First-principles data

CaH2 [P42/mnm] was studied in TPSS, where its energy relative to the Pnma structure equals 140.6 meV/atom.
anatase-type ZrO₂ [I4₁/amd] was studied in r2SCAN+D3(BJ), where its energy relative to the Pnma structure equals 0.18 meV/atom.
Within rSCAN, HfPtSi [Imm2] (remark: doubtful: it includes the strain energy of another functional's geometry) is found to have an energy relative to the Pnma structure of 60.18 meV/atom.
Within rMS-RPBEl, AgTlTe [P4/nmm] (remark: doubtful: it includes the strain energy of another functional's geometry) is found to have an energy relative to the Pnma structure of -3.99 meV/atom.
Within PET-OMat-S (machine-learned potential), NiSi [P6₃/mmc] is found to have an energy relative to the Pnma structure of 438.2 meV/atom.
YScO₃ [P6₃/mmc] was studied in r2SCAN+D3(BJ), where its energy relative to the Pnma structure equals 32.64 meV/atom.
Within DFT (r2SCAN), cassiterite (SnO₂) is found to have an energy relative to the Pnma structure of -170.5 meV/atom.